MACE-MPA-0 (machine-learned potential) predicts that Hf4Zr2CN5 [Cm] has a heat of formation of -1.70 eV per atom.